N occupying a lattice site of Si with additional H near the interface between a film of Si4O5N2 and its Si(001) substrate, 2.1 Å into the Si from interface 1 by r²SCAN (remark: one site in one model; one charge is only metastable; the passivant doesn't stay bonded at the defect; includes a wider rearrangement of the stack; its depth differs with its charge; the same calculation in HSE06 missed its lab check) => +2/0 CTL with respect to the VBM of Si -0.50 eV, 0/-2 CTL with respect to the VBM of Si 1.74 eV
ZrO2:Zn (Pca2₁, 3.12% cation-site substitution, 1.56% of O sites vacant for charge balance), (001) film at +2% biaxial strain, one quasi-random Zr31ZnO63 cell, single domain, axis 1 the long one and 3 along the polarization as counted from fluorite by GGA-PBEsol (remark: not checked against measurements) => elastic stiffness constant C11 239 GPa, elastic stiffness constant C22 335 GPa, elastic stiffness constant C33 330 GPa, elastic stiffness constant C23 106 GPa, elastic stiffness constant C13 75 GPa, elastic stiffness constant C12 73 GPa
a-Si3N4 surface at coverages of 4.3 nm⁻² for NH2 and 4.3 nm⁻² for NH, etch step (*N)2(*NH)Si(OH) + H2O(g) → (*N)2Si(OH)2···*NH2 (H2O adding across the Si-N back bond (to *NH), with a neighbouring group of the surface as the proton's relay), at the Si that starts bonded to O at 1.64, N at 1.71, N at 1.79 and N at 1.86 Å, 1.16 nm² cell by HSE06-D3(BJ)//r2SCAN+rVV10 (remark: one patch of a glass that a learned potential made; one site of one small amorphous model; the surface is metastable, as it has a lower form) => calculated E_g of the thin slab before reaction, surface states included 4.48 eV, highest occupied orbital energy of the initial slab on the absolute vacuum scale -5.35 eV, E_LUMO − E_vac of the slab before reaction -0.87 eV
Si0.5Ge0.5(100) surface with OH bound to the Si atom and H to the Ge atom of each dimer, on alternating sides of the row, C atom (in C2H5Zn; bonded to 2 H, C and Zn) of reacted ZnEt2 (split into C2H5Zn (on Ge and O) and C2H5 (on Si)), coverage 0.82 per nm² by PBEsol ΔSCF on r2SCAN+rVV10 geometries (remark: its lab check passed, but had no case like this; one random arrangement of the alloy; other products may be lower) => C 1s BE (vs. E_vac of the adsorbate-free surface, one-point calibration to experiment) 288.42 eV
Si(111), with one OH on each top Si atom, band of the Si-O stretch of OH bonded to Si (the higher in wavenumber of 2 such; one mode per cell) at the reacting site before the step O-H* + HfCl4 → O-HfCl3* + HCl, 1.2 nm² cell by GGA-PBEsol (remark: an idealized termination) => mean bond distance of the stretching bonds 1.680 Å
reaction SiI3N(C(CH3)(NCH(CH3)2))(CH(CH3)2)* → SiI2N(C(CH3)(NCH(CH3)2))(CH(CH3)2)* + I* on Ni/Si-terminated NiSi(010) (axes b < a < c) by RPBE//rev-vdW-DF2 (remark: not checked against measurements; the surface itself rearranges; a lower, chelated state may have been missed; may include a sideways shift of the top layer, which this method favours) => ΔE of reaction with adsorbates at infinite separation -0.98 eV
MoP (P-6m2), dissolved Rh, rich limits set by the pure elements or spontaneous vacancies, ignoring other compounds by r²SCAN (remark: not checked against measurements) => Mo-rich equilibrium activation enthalpy of interstitial diffusion, with its most stable site as the zero of energy 5.37 eV, P-rich equilibrium activation enthalpy of interstitial diffusion, with its most stable site as the zero of energy 6.78 eV
a-InGaZnO4 slab with a surface OH concentration of 6.9 per nm², reaction OH* + HCOOH → O2CH* + H2O (surface group's replacement), 1.16 nm² cell by rev-vdW-DF2//r2SCAN+rVV10 (remark: not checked against measurements; one patch of a glass that a learned potential made) => overall reaction energy ΔE (isolated reactants → isolated products) -0.48 eV, ΔE (separated reactants → adsorbed products, before desorption) -1.12 eV, desorption energy E_des of the gaseous product 0.64 eV